Task: estimate the r2SCAN result for barium on the cesium site (Ba_Cs) in rhombohedral CsYbCl₃ (R3̄m) (site fraction 1/7).
Answer: substitution energy 1.98 eV

Task: estimate the PET-OMAD-S (machine-learned potential) result for a neutral calcium vacancy defect (Vac_Ca) in rhombohedral Ca₂Rh₃Zn (R3̄m) (24-atom supercell, elemental reference states).
Answer: formation energy 2.83 eV

Task: estimate the r2SCAN result for tetragonal TiRuRhZn (P4mm).
Answer: volume 13.9 Å³ per atom

Q: What does r2SCAN give for selenium on the oxygen site (Se_O) (site 4 of 8) in monoclinic ordered Hf₀.₅Ti₀.₅NbO₄ (Pm) (site fraction 1/16) (remark: doubtful)?
A: The substitution energy is 3.45 eV.

Q: What does PBEsol give for Ba2AuO2Br (R-3m)?
A: The bulk modulus is 45 GPa.

Q: What does HSE06 give for a (010) film of Ti₅In (with a thickness of about 12 Å)?
A: The density of states within about 0.2 eV of the Fermi level is 0.998 states/eV per atom.

Task: estimate the PBEsol result for the (100) surface of monoclinic Ta₄In (C2/m) (film 6.8 angstroms in thickness) (remark: doubtful: the cells may differ in a second way, such as a distortion that only some of them made, so their differences needn't come from the stated change).
Answer: density of states within about 0.2 eV of the Fermi level 1.417 states/eV per atom

Q: What does BEEF-vdW give for the (110) surface of monoclinic Fe₇Ga₃ (C2/m) (film 10.5 angstroms in thickness)?
A: The work function is 4.43 eV.

Q: What does HSE03+SOC give for monoclinic Nb₂W₂Mo₃ (C2/m)?
A: The density of states within about 0.2 eV of the Fermi level is 0.416 states/eV per atom.

Q: What does r2SCAN give for the (112̄0) surface of trigonal KMnVF₆ (P312) (film 5.5 angstroms in thickness) (remark: doubtful)?
A: The largest spin moment on one atom is 4.165 μB.

Q: What does r2SCAN give for the (101̄1) surface of rhombohedral La₂AuAl₆Ge₄ (R3̄m) (film 7.3 angstroms in thickness)?
A: The surface energy is 1.06 J/m².

Q: What does PET-OMat-S+D3(BJ) (machine-learned potential) give for monoclinic HgIn₂PbCl₄ (C2/m)?
A: The formation energy is -1.04 eV per atom.

Task: estimate the r²SCANh result for H8Mn4P4SO19 (P1) (remark: not the ground state).
Answer: theoretical widest gap near the Fermi level 2.095 eV, theoretical gap between filled and empty levels 2.095 eV and largest spin moment on one atom 3.836 μB

Task: estimate the MS0 result for the neutral carbon interstitial (Cᵢ) in tetragonal TiTe (I4₁md) (36-atom simulation cell, Ti-rich chemical potentials) (remark: doubtful: it includes the strain energy of another functional's geometry).
Answer: formation energy 2.17 eV

Q: What does HSE06 give for hafnium on the tungsten site (Hf_W) in 2H-WSe₂ (site fraction 1/8) (remark: doubtful: it includes the strain energy of another functional's geometry)?
A: The substitution energy is -0.70 eV.

Q: What does r2SCAN give for the (101) surface of tetragonal Mg₅Zn₄Al₄ (I4/m) (film 7.6 angstroms in thickness)?
A: The theoretical band gap is 0.00 eV.

Task: estimate the r²SCAN+D3(BJ)-ATM result for a neutral yttrium vacancy defect (Vac_Y) in tetragonal La₂YSn (P4/mmm) (32 atoms per supercell).
Answer: density of states within about 0.4 eV of the Fermi level 1.159 states/eV per atom

Q: What does HISS give for the (100) surface of orthorhombic PbSn₂S₂Se (Cmc2₁) (film 11.3 angstroms in thickness)?
A: The theoretical smallest direct gap is 1.420 eV.

Task: estimate the HISS result for CdZn3S2Se2 (Pm).
Answer: theoretical widest gap near the Fermi level 2.932 eV and theoretical gap between filled and empty levels 2.932 eV

Q: What does r2SCAN give for a neutral iridium vacancy defect (Vac_Ir) in tetragonal IrNiSi (P4/nmm) (24-atom supercell, elemental reference states)?
A: The formation energy is 0.45 eV.

Task: estimate the rMS-RPBEl result for MgVO3 (Cmcm) (remark: doubtful: it includes the strain energy of another functional's geometry).
Answer: formation energy -2.47 eV per atom

Q: What does PBEsol+DMFT give for RbMnCl3 (Pm-3m)?
A: The largest lasting moment of a d shell in the paramagnet is 4.832 μB and the largest instantaneous moment of a d shell is 4.849 μB.

Task: estimate the PBEsol result for lithium on the silver site (Li_Ag) (site 2 of 4) in triclinic Ag₄Al₇ (P1) (site fraction 1/12).
Answer: density of states within about 0.4 eV of the Fermi level 0.309 states/eV per atom

Q: What does N12 give for hexagonal Y₃Au₅ (P6̄2m)?
A: The density of states within about 0.2 eV of the Fermi level is 0.622 states/eV per atom.